Calculated properties

bare W(110) surface, reaction Hf(NEtMe)4 → Hf(NEtMe)3* + NEtMe* (Hf(NEtMe)4 = tetrakis(ethylmethylamido)hafnium) at a full inhibitor layer of acetic acid (bound by AcOH → C2H3O2* + ½ H2; 7.4 per nm²), less one molecule per cell,, 10 Pa gas pressure, 1.48 nm² cell
functional: transition-state theory on r2SCAN+rVV10
remark: not checked against measurements; from a constrained structure, not a true saddle; the inhibitors move aside, over an unknown barrier; with estimated vibrations
log10 of the pre-exponential factor for the reaction from the adsorbed state in s⁻¹ at 250 °C: 9.6
log10[k(250 °C)/s⁻¹] for the adsorbed precursor state reacting: -35.7

methylated amorphous SiO2 (a model of SiOCH), with 2.8 Si-CH3 and 1.4 OH per nm², reaction O-H* + Ru(EtCp)2 → O-Ru(EtCp)* + EtCpH (Ru(EtCp)2 = bis(ethylcyclopentadienyl)ruthenium) at a full inhibitor layer of butylphosphonic acid (bound by BuPO3H2 + OH* → PC4H10O3* + H2O; 0.7 per nm²), 1.45 nm² cell, gas at 10 Pa
functional: transition-state theory on r2SCAN+rVV10
remark: not checked against measurements; one patch of a glass that a learned potential made; the slab may have a lower form; with estimated vibrations
log10 of the pre-exponential factor for the reaction from the adsorbed state in s⁻¹ at 250 °C: 13.2
log10[k(250 °C)/s⁻¹] for the adsorbed precursor state reacting: -11.1

bare Ru(0001) surface, reaction [C4H9S]* + Hf(MeCp)2Me(OMe) → Me* + [C4H9S]Hf(MeCp)2(OMe) (Hf(MeCp)2Me(OMe) = methoxo(methyl)bis(methylcyclopentadienyl)hafnium) at a full inhibitor layer of butanethiol (bound by BuSH → C4H9S* + ½ H2; 5.7 per nm²), 10 Pa gas pressure, 1.57 nm² cell
functional: transition-state theory on r2SCAN+rVV10
remark: not checked against measurements; an inhibitor lifts off the surface, over an unknown barrier; from a constrained structure, not a true saddle; with estimated vibrations
log10 of the pre-exponential factor for the reaction from the adsorbed state in s⁻¹ at 250 °C: 10.5
log10[k(250 °C)/s⁻¹] for the adsorbed precursor state reacting: -53.7